Computed values

Task: estimate the rev-vdW-DF2 result for a parallel-stacked MoSi2N4 bilayer on the sliding path from AbBcBbA BcCaCcB to AbBcBbA CaAbAaC stacking (under a vertical pressure of 8 GPa, sites lettered from the bottom, anions in capitals) (remark: not checked against measurements).
Answer: lattice constant a (taken from the isolated layer and kept fixed) 2.903 Å, change in electrostatic potential difference across the slab (vacuum above minus vacuum below) -714.7 mV, magnitude of ΔP_2D/2 on switching (out-of-plane dipole per unit area) 3.164 pC/m, ideal interlayer shear strength 1552 MPa, 2D stiffness coefficient C11 of a single layer 538.8 N/m and 2D stiffness coefficient C12 of a single layer 154.8 N/m

Task: estimate the optB86b-vdW result for a PtSe2-supported ZrSSe layer (Se-Zr-S bottom to top) under the AbC AcB → AbC BaC sliding transition (sites lettered from the bottom, anions in capitals, strained to a common lattice) (remark: not checked against measurements).
Answer: cell parameter a 3.709 Å, change in electrostatic potential difference across the slab (vacuum above minus vacuum below) -160.2 mV and magnitude of ΔP_2D/2 on switching (out-of-plane dipole per unit area) 0.709 pC/m

Task: estimate the r2SCAN+rVV10 result for a parallel-stacked WSi2N4 bilayer on the sliding path from AbBcBbA BcCaCcB to AbBcBbA CaAbAaC stacking (under a vertical pressure of 1 GPa, sites lettered from the bottom, anions in capitals) (remark: not checked against measurements).
Answer: lattice constant a (taken from the isolated layer and kept fixed) 2.895 Å, change in electrostatic potential difference across the slab (vacuum above minus vacuum below) -326.8 mV, magnitude of ΔP_2D/2 on switching (out-of-plane dipole per unit area) 1.447 pC/m, energy barrier to lateral sliding of the layers 16.28 meV per unit cell, sliding energy barrier per unit area 2.243 meV/Å² and ideal interlayer shear strength 672 MPa

Task: estimate the DFT (LDA) result for a bilayer of α-In2Se3-type In2S3, upper layer fourfold side up and lower layer fourfold side down, sliding from AbBcA BaCcB to AbBcA CbAaC stacking (under a vertical pressure of 1 GPa, sites lettered from the bottom, anions in capitals) (remark: not checked against measurements; a layer's own planes slip at some shifts, so it may keep its form only by symmetry).
Answer: lattice constant a (taken from the isolated layer and kept fixed) 3.824 Å, change in electrostatic potential difference across the slab (vacuum above minus vacuum below) -48.8 mV, magnitude of ΔP_2D/2 on switching (out-of-plane dipole per unit area) 0.216 pC/m and ideal interlayer shear strength 617 MPa

Q: What does optB86b-vdW give for a SnS2-supported HfSSe layer (Se-Hf-S bottom to top) under the AbC AcB → AbC BaC sliding transition (sites lettered from the bottom, anions in capitals, strained to a common lattice) (remark: not checked against measurements)?
A: The cell parameter a is 3.669 Å, the change in electrostatic potential difference across the slab (vacuum above minus vacuum below) is -133.0 mV and the magnitude of ΔP_2D/2 on switching (out-of-plane dipole per unit area) is 0.589 pC/m.

Q: What does optB86b-vdW give for a bilayer of boron phosphide on MoSSe (Se-Mo-S from the bottom) sliding from AbA Ba to AbA Cb stacking (sites lettered from the bottom, anions in capitals, strained to a common lattice) (remark: not checked against measurements)?
A: The cell parameter a is 3.218 Å, the change in electrostatic potential difference across the slab (vacuum above minus vacuum below) is 157.2 mV and the magnitude of ΔP_2D/2 on switching (out-of-plane dipole per unit area) is 0.696 pC/m.

Task: estimate the rev-vdW-DF2 result for an antiparallel bilayer of CdI2-type ZnBr2 on SnSe2 sliding from AbC AcB to AbC BaC stacking (sites lettered from the bottom, anions in capitals, strained to a common lattice) (remark: not checked against measurements).
Answer: cell parameter a 3.799 Å, change in electrostatic potential difference across the slab (vacuum above minus vacuum below) -28.6 mV and magnitude of ΔP_2D/2 on switching (out-of-plane dipole per unit area) 0.127 pC/m

Q: What does rev-vdW-DF2 give for 6-layer MoS2 stacked AbA BcB CaC BcB CaC BcB from bottom to top (sites lettered from the bottom, anions in capitals) (remark: not checked against measurements)?
A: The lattice constant a (taken from the isolated layer and kept fixed) is 3.163 Å, the ΔV (top vacuum − bottom vacuum) is -63.4 mV and the out-of-plane dipole moment per unit area P_2D (positive upward) is -0.561 pC/m.